Calculated properties

We ran r²SCAN+rVV10 on Sr₂GeTe₂S₂ (space group P2₁/m, no. 11) and found that its hole effective mass along the b axis is 0.29 m_0, its m* of holes at 11° from the c-axis is 0.94 m_0 and its hole eff. mass (11° from bc-plane normal) is 0.98 m_0.

When Na₄DyEr₃Se₈ (sodium dysprosium erbium selenide) (space group R-3m, no. 166) is calculated with r²SCAN+rVV10, the basal-plane hole effective mass is 0.52 m_0 and the hole effective mass along c is 3.0 m_0.

We ran r²SCAN on K₂NbSi₆O₁₅ (space group P-1, no. 2) and found that its hole effective mass along the a axis is 8.5 m_0.

When Co₂CrO₅ (cobalt chromium oxide) (space group C2/c, no. 15) is calculated with r²SCAN+U, the valence-band hole effective mass at an angle of 8° to a is 1.1 m_0, the hole effective mass m_h* at 8° from the (001) normal is 2.3 m_0 and the hole effective mass along the b axis is 4.0 m_0.

We ran r²SCAN on Ba2Ti11O24 (space group P1) and found that its hole effective mass at 9° from the normal to the ac plane is 2.1 m_0, its valence-band hole effective mass at an angle of 9° to a is 5.3 m_0 and its m* of holes at 14° from the c-axis is 7.0 m_0.

We ran r²SCAN+U on Ba₂Ta₃WO₁₂ (barium tantalum tungsten oxide) (space group R-3m, no. 166) and found that its basal-plane hole effective mass is 16 m_0 and its hole effective mass along c is 30 m_0.

When BaMnP₂O₇ (space group P2₁/c, no. 14) is calculated with r²SCAN+U, the hole effective mass along the b axis is 42 m_0.

When Bi₂OSF₂ (space group Pmc2₁, no. 26) is calculated with r²SCAN+rVV10, the hole effective mass along the a axis is 0.85 m_0, the hole effective mass along the b axis is 2.5 m_0 and the hole effective mass along c is 3.8 m_0.

We ran r²SCAN+rVV10 on Rb₃Tl₄Cl₈ (rubidium thallium chloride) (space group C2/m, no. 12) and found that its m_h* (⊥ ab plane) is 11 m_0 and its hole effective mass along the b axis is 11 m_0.

When TcCl₂F₂ (space group Immm, no. 71) is calculated with r²SCAN+rVV10, the hole effective mass along c is 2.1 m_0, the hole effective mass along the b axis is 2.8 m_0 and the hole effective mass along the a axis is 3.1 m_0.

When C₂H₆N₆O₂ (space group Cc, no. 9) is calculated with r²SCAN+rVV10, the hole eff. mass (2° from bc-plane normal) is 2.8 m_0 and the m* of holes at 2° from the c-axis is 7.6 m_0.

We ran r²SCAN+U on Sr2Pb2CuFeO6 (space group Pmc21) and found that its hole effective mass along c is 0.41 m_0 and its hole effective mass along the b axis is 0.54 m_0.

We ran r²SCAN on CsPTeO₅ (space group P-1, no. 2) and found that its valence-band hole effective mass at an angle of 9° to a is 1.6 m_0, its m* of holes at 15° from the c-axis is 3.6 m_0 and its m_h* (⊥ ac plane) is 17 m_0.

We ran r²SCAN+rVV10 on alpha-thallium tellurite and found that its hole effective mass along the b axis is 1.4 m_0, its hole effective mass along the a axis is 1.4 m_0 and its hole effective mass along c is 1.6 m_0.

We ran r²SCAN on BeIn₂S₄ (beryllium indium sulfide) (space group I-42m, no. 121) and found that its basal-plane hole effective mass is 2.0 m_0 and its hole effective mass along c is 2.1 m_0.

We ran r²SCAN on ZnNbO₃F (space group C2/m, no. 12) and found that its m* of holes at 4° from the c-axis is 1.8 m_0, its hole eff. mass (4° from bc-plane normal) is 12 m_0 and its hole effective mass along the b axis is 35 m_0.

We ran r²SCAN+U on CuCrF₅ (copper chromium fluoride) (space group C2/m, no. 12) and found that its hole effective mass along the b axis is 3.3 m_0 and its valence-band hole effective mass at an angle of 4° to a is 18 m_0.

We ran r²SCAN+rVV10 on RbK3Br4 (space group Cmmm) and found that its hole effective mass along c is 2.9 m_0, its hole effective mass along the a axis is 3.0 m_0 and its hole effective mass along the b axis is 3.2 m_0.

When iridium(III) bromide (space group P-31m, no. 162) is calculated with r²SCAN+rVV10, the basal-plane hole effective mass is 1.4 m_0 and the hole effective mass along c is 2.7 m_0.

When Rb₂Ge₃Br₈ (space group C2/m, no. 12) is calculated with r²SCAN+rVV10, the hole effective mass along the b axis is 2.3 m_0, the hole effective mass m_h* at 9° from the (001) normal is 8.7 m_0 and the valence-band hole effective mass at an angle of 9° to a is 15 m_0.

When AlThSbO₆ (space group P312, no. 149) is calculated with r²SCAN, the basal-plane hole effective mass is 2.6 m_0 and the hole effective mass along c is 2.6 m_0.

When ZrSnSi₂O₇ (space group C2, no. 5) is calculated with r²SCAN, the hole effective mass m_h* at 26° from the (001) normal is 1.2 m_0, the hole effective mass along the b axis is 2.6 m_0 and the effective mass of holes in a direction inclined at 5° to [10−1] is 20 m_0.

We ran r²SCAN+rVV10 on GaSe2 (space group Pm) and found that its hole effective mass along the b axis is 0.26 m_0, its hole effective mass along [101] is 1.2 m_0 and its effective mass of holes in a direction inclined at 11° to [10−1] is 12 m_0.

When Na₃Tm₃TeSe₈ (space group R-3m, no. 166) is calculated with r²SCAN+rVV10, the basal-plane hole effective mass is 0.68 m_0 and the hole effective mass along c is 2.8 m_0.